DFT results

LDA gives a (001)-cut slab of IrNiO$_4$ (iridium nickel oxide) (~10 Å thick, indexed on the ordered crystal's axes, outermost O replaced by N) a DOS within ~0.2 eV of E$_F$ of 0.632 states/eV per atom and a max. atomic spin moment m$_s$ of 0.002 μB.

r2SCAN+SOC gives the (110) intermetallic ScHfZn$_2$ surface (No. 123) (6.9 Å slab) a DOS within ~0.2 eV of E$_F$ of 1.050 states/eV per atom.